Calculated properties

An O atom (bonded to 2 In and 2 Zn; 3.76 Å from the defect) at an O vacancy (charge +2; the missing O was bonded to 2 In and 2 Zn; nearest metals Zn at 2.1 Å, In at 2.3 Å, In at 2.5 Å, Zn at 3.0 Å and Zn at 3.1 Å) in amorphous In-Zn-O with In:Zn = 1:1 was studied in HSE06 on r2SCAN geometries (remark: such values missed their lab check; a learned potential made the glass), where its ¹⁷O C_Q equals -2.61 MHz.

Within HSE06 on r2SCAN geometries, an In atom (neighbours O at 2.08, 2.13, 2.15, 2.17 and 2.32 Å; nearest metal Ga at 3.02 Å; 3.09 Å from the defect) at an O vacancy (charge +1; the missing O was bonded to 2 In and 2 Zn; nearest metals In at 1.7 Å, Zn at 2.0 Å, Zn at 2.3 Å, Ga at 3.0 Å and In at 3.1 Å) in amorphous indium gallium zinc oxide with an atomic ratio of In:Ga:Zn = 1:1:4 (remark: not checked against measurements; a learned potential made the glass; this method's Ga and In couplings were 30 to 70% too small in two measured radicals; the isotropic part lacks core polarization; this form is never the stable one in HSE06) is found to have an A_iso(¹¹⁵In) of 44.1 MHz, a ¹¹⁵In hyperfine coupling tensor principal component (smallest in magnitude) of 43.4 MHz, an intermediate-magnitude principal value of the ¹¹⁵In hyperfine tensor of 44.4 MHz and a principal ¹¹⁵In hyperfine coupling constant of greatest magnitude of 44.5 MHz.

gaseous PH2(OMe) (name: methoxyphosphine) was studied in ωB97M-V//ωB97X-D3(BJ), where its change in cation energy upon geometry optimization from the neutral structure equals -1.12 eV.

Within ωB97M-V//r2SCAN+rVV10, iPrOH adsorbed on bare α-MoO3(010) (adsorbed as the whole molecule, 0.77 per square nanometre) is found to have an Ead (negative values indicate attraction to the surface) of -0.48 eV.

Within harmonic transition-state theory on rev-vdW-DF2, the loss of SiI2 from adsorbed cyclo[CH(SiI2)CHCHCHCH] to give Cp(ads) and SiI2(ads) on C49-TiSi2(021) terminated by silicon (cell setting a < c < b) (remark: this method missed its lab check on barriers; an adsorbate has partly split) is found to have a log10 of the reverse rate constant in s⁻¹ at 300 °C, per site at unit coverages of 0.3.

N at the bcc W Σ5 (210)[001] symmetric tilt GB (most stable site, solute coverage of 1 atom per 0.90 nm²) was studied in r2SCAN, where its smallest N-W spacing around the N solute equals 2.02 Å, its q_Bader of the N solute equals -1.58 e and its N solute Voronoi volume equals 11.2 Å^3.

An In atom (bonded to 5 O at 2.06 to 2.31 Å) in amorphous indium gallium zinc oxide with an atomic ratio of In:Ga:Zn = 2:1:1 (pristine, quenched model 1) was studied in HSE06 on r2SCAN geometries (remark: such values missed their lab check, which had only other elements; a learned potential made the glass), where its ¹¹⁵In NMR quadrupolar coupling parameter C_Q equals -169 MHz.

Mo-site-doped 2H-MoTe2 (P63/mmc) with an atomic ratio Nb/(Mo + Nb) of 3.12% (4.1×10²⁰ cm⁻³) (layered bulk, periodic dopants (q = 0), undoped r2SCAN+rVV10 cell, w/o SOC) was studied in r2SCAN on r2SCAN+rVV10 geometries (remark: the same calculation in HSE06 missed its lab check; the sampled k-points may miss some valleys), where its Drude effective mass of the pure host with as many valence-band holes on a homogeneous negative background equals 1.33 m_e and its unscreened plasma energy of the undoped host at the same hole concentration with a jellium background equals 0.647 eV.

Within LDA, zinc blende Al0.67Sc0.33N with Ca on 18.8% of the cation sites and compensating vacancies on 6.25% of the N sites (stress-free, one quasi-random Al23Sc16Ca9N45 cell) (remark: not checked against measurements) is found to have an a lattice parameter of 4.632 Å.

An In atom (with a share of the trapped electrons; neighbours O at 2.19, 2.21, 2.22, 2.34 and 2.52 Å; nearest metal In at 2.66 Å; 4.64 Å from the defect) at an O vacancy holding one H (charge -1; as H on metal; the missing O was bonded to 1 In, 1 Ga and 1 Zn; nearest metals Zn at 1.5 Å, Ga at 2.0 Å, In at 2.8 Å, In at 3.2 Å and Ga at 3.3 Å) in a-InGaZnO4 cooled at a rate of 270 × 10¹² K/s was studied in r2SCAN (remark: a learned potential made the glass; it may ionize in a larger cell; metals trap two of the electrons, and in HSE06 such forms are almost never as stable as charge +1), where its additional s electron count in the atom's sphere compared with its defect-free value equals 0.16.

The reaction GeH4(g) + Cl* → H* + GeH3Cl(g) (exchange with a surface group; the two bonds swap partners) at a surface Si atom on Cl-covered Si0.75Ge0.25(001)-2×1, strained to the lattice of Si (−1.0%) (2.36 nm² cell) was studied in ωB97M-V//r2SCAN+rVV10 with a CCSD(T) cluster correction (remark: not checked against measurements; one random arrangement of the alloy), where its activation energy from the adsorbed state equals 1.73 eV, its TS energy vs. separated reactants equals 1.59 eV, its reverse activation energy from the adsorbed products equals 1.53 eV and its max(Ej − Ei) over all states i and later states j of the reaction path, including the desorbed state equals 1.73 eV.

Within r2SCAN + Boltzmann transport with a constant mean free path, BaRu2Ge2 (Fddd, orthorhombic) (r2SCAN-relaxed structure, a < b < c) (remark: this method missed its lab check; the mean Hall coefficient's sign depends on the scattering that is assumed; the bands' parts of the mean Hall coefficient nearly cancel, so unequal scattering could change even its sign; so anisotropic that a polycrystal's value can lie far from the mean) is found to have a 295 K ordinary Hall coeff. (low field, B along a, − for electrons, + for holes) of 41.5 ×10⁻¹⁰ m³/C, an ordinary RH (B ∥ b, B → 0, 295 K) of -3.85 ×10⁻¹⁰ m³/C, an ordinary part of the weak-field Hall coefficient at 295 K for H//c (RH < 0 if electron-like) of -9.01 ×10⁻¹⁰ m³/C and an orientationally averaged weak-field ordinary Hall coefficient at 295 K of 9.56 ×10⁻¹⁰ m³/C.

Within ωB97M-V//ωB97X-D3(BJ), the process LaOCl(g) + e⁻ → LaO(g) + Cl⁺(g) + 2e⁻ (remark: not checked against measurements) is found to have a thermochemical threshold at 0 K of 17.99 eV.

Within HSE06 + Boltzmann transport with a constant mean free path, NbNiB2 (Pnma, orthorhombic) (structure optimized with r2SCAN, axes chosen so that c > a > b) (remark: not checked against measurements) is found to have a Δρ⊥/ρ0 (orbital, averaged over three axes, Bλ = 100 T·nm) of 2.2 %, a Δρ⊥/ρ0 (orbital, averaged over three axes, Bλ = 1000 T·nm) of 41 %, a longitudinal orbital MR (three-axis average, field × mean free path = 100 T nm) of 0.85 % and a longitudinal orbital MR (three-axis average, field × mean free path = 1000 T nm) of 16 %.

The reaction Mo(NMe2)4 → Mo(NMe2)3* + NMe2* (with further changes of bonds; Mo(NMe2)4 = tetrakis(dimethylamido)molybdenum) on hydroxylated m-ZrO2(-111) with 4.5 × 10¹⁴ bridging OH/cm² (1.33 nm² supercell, gas pressure 10 Pa) was studied in transition-state theory on rev-vdW-DF2//r2SCAN+rVV10 (remark: this method missed its lab check on sticking probabilities; a lower path may exist; includes a rearrangement of the surface; its electronic state is in doubt; with estimated vibrations), where its lg(k/s⁻¹) for the reaction starting from the adsorbed state, 250 °C equals 2.6.

the reaction Ni(tmeda)Cl2* → NiCl2* + tmeda* on Si-terminated NiSi2(111) (tmeda: tetramethylethylenediamine) was studied in RPBE//rev-vdW-DF2 (remark: may be bound too weakly, as this method favours another spin; the path may rise further; a lower path, on which other bonds change too, may exist; it probably has a faster way to split; only an estimate, as no saddle converged), where its reaction barrier measured from the adsorbed reactant equals 0.56 eV and its TS energy vs. gas-phase reactant equals 0.35 eV.

gaseous LaI2 (name: lanthanum diiodide) was studied in binary-encounter-Bethe (BEB) theory on Hartree-Fock orbitals with an ωB97M-V threshold (remark: not checked against measurements; Hartree-Fock's electronic state may differ from DFT's), where its total electron impact ionisation cross-section at 8 eV equals 0.879 Å², its total electron impact ionisation cross-section at 10 eV equals 1.60 Å², its total electron impact ionisation cross-section at 12 eV equals 4.16 Å², its total electron impact ionisation cross-section at 15 eV equals 7.83 Å², its total electron impact ionisation cross-section at 20 eV equals 11.9 Å² and its total electron impact ionisation cross-section at 30 eV equals 15.7 Å².

Within ωB97M-V/SMD//B3LYP-D4, the first intermediate in the aqueous cleavage of the Al-O bond of Al(OH)2(H2O)-OSi(OH)3 (a cluster model of a silicate of Al) by F⁻ (3 further explicit waters, etchant at 1 mol/L, a path on which the metal first binds the new group; at this point: with the bond whole and a new group other than water on the metal) is found to have a WBI of the Al–O bond to the leaving group of 0.58, an IAO partial charge of the central Al of 1.57 e, a leaving-oxygen IAO charge of -1.07 e and a Wiberg bond order (WBO) of the new aluminum–fluorine bond of 0.55.

Within transition-state theory with Eckart tunneling on CCSD(T)//ωB97X-D3(BJ), the gas-phase addition of BH3 to WO2Cl2 to form WH(O)(BH2O)Cl2 (remark: not checked against measurements; in ωB97M-V at 300 °C it's limited by collisions, so only an upper bound; overstated, as the saddle lies below the reactants; may be far slower at low pressure; its basis overbinds saddles with such heavy atoms, so the barrier is probably too low) is found to have a log₁₀ of the second-order rate constant (cm³ molecule⁻¹ s⁻¹) in the infinite-pressure limit at 100 °C of -9.2, a log₁₀ of the second-order rate constant (cm³ molecule⁻¹ s⁻¹) in the infinite-pressure limit at 200 °C of -9.2, a log₁₀ of the second-order rate constant (cm³ molecule⁻¹ s⁻¹) in the infinite-pressure limit at 300 °C of -9.1 and a log₁₀ of the second-order rate constant (cm³ molecule⁻¹ s⁻¹) in the infinite-pressure limit at 400 °C of -9.2.

one H2 molecule on a freestanding h-BN monolayer with one hydrogen-passivated nanopore (a six-atom hexagon removed, 6 rim atoms, one H per rim atom) was studied in RPBE-D3(0) on r2SCAN+rVV10 geometries (remark: r2SCAN+rVV10 missed its lab check on the few such cases measured), where its adsorption energy E_ads in the physisorbed state (negative when bound) equals -0.074 eV.

Within r2SCAN, ScRe2 (P63/mmc, hexagonal) (r²SCAN geometry) is found to have a ρ₀λ product along a (constant mean free path approximation) of 14.3 ×10⁻¹⁶ Ω m², a ρ₀λ product along c (constant mean free path approximation) of 9.84 ×10⁻¹⁶ Ω m² and a constant-mean-free-path ρλ (harmonic mean over the three principal axes) of 12.4 ×10⁻¹⁶ Ω m².

Within scalar-relativistic PBE0, an isolated neutral Ge–Se atom pair (lowest potential curve found, separated-atom asymptote set to zero) (remark: not checked against measurements) is found to have a two-body interaction energy at 1.2 Å separation of 45.48 eV, a two-body interaction energy at 1.3 Å separation of 27.79 eV, a two-body interaction energy at 1.4 Å separation of 15.93 eV, a two-body interaction energy at 1.5 Å separation of 7.966 eV, a two-body interaction energy at 1.6 Å separation of 2.684 eV and a two-body interaction energy at 1.8 Å separation of -2.890 eV.

Within r2SCAN-D4//ωB97X-D3(BJ), the gas-phase dissociative electron attachment e⁻ + Zn(Me-amd) → Zn + Me-amd⁻ (Me-amd: N,N'-dimethylacetamidinato) (remark: not checked against measurements) is found to have a thermochemical threshold at 0 K of -0.33 eV.

tetragonal SnO2 (P42/mnm) with 4.17% of the Sn atoms replaced by W (1.1×10²¹ cm⁻³) (periodic dopants in the neutral charge state, lattice vectors of the r2SCAN-relaxed undoped host, spin-orbit effects omitted) was studied in TASK on r2SCAN geometries (remark: not checked against measurements; dopant states pin the Fermi level, so the carrier count is an estimate), where its total magnetic moment per dopant equals 1.52 μ_B, its site-projected magnetic moment of W equals 1.27 μ_B and its spin magnetic moment on the atoms coordinating W equals -0.16 μ_B.